PBE0-D3(BJ)/SMD//B3LYP-D4 predicts that the aqueous cleavage of the Ti-O bond of Ti(OSiH3)2(OH)-OSiH3 (a cluster model of a silicate of Ti) by F⁻ (3 further explicit waters, etchant at 1 mol/L, a path on which the metal first binds the new group) (remark: this method missed its lab check; the vibrations don't confirm a saddle; includes the metal's uptake of water; the metal may hold too few waters; forms with a further bridge, which can be much lower, were left out) has a Gibbs free energy of TS3 (Ti-O bond cleavage) relative to the separated reactants at 25 °C of 22.7 kJ/mol. LC-ωPBE-D3(BJ)/SMD//B3LYP-D4 gives wet-etch cleavage of the Si–Sb linkage in SiF₃–SbH₂ by OH⁻ in aqueous solution, a cluster model for antimony-doped silicon (3 additional explicit H₂O, etchant at 1 mol L⁻¹, associative reaction path) (remark: this method missed its lab check; in ωB97M-V/SMD it lies below a neighboring minimum, so is no barrier from that side) a Gibbs free energy of TS3 (H transfer) relative to the separated reactants at 25 °C of -36.5 kJ/mol.